Calculated properties

compound, case, method, remark, isotropic ⁶⁹Ga hyperfine coupling a [MHz], axial ⁶⁹Ga hyperfine coupling b (A∥ = a + 2b) [MHz]
GaN, "Ge substituting for Ga complexed with Mn substituting for Ga (Ge_Ga–Mn_Ga), charge +1, spin 2, about C1 symmetry, nucleus: Ga with 4 N at 1.93 to 1.97 Å, 3.18 Å from the atom with the most spin", DFT-HSE06, the isotropic part lacks core polarization, 17.8, 1.19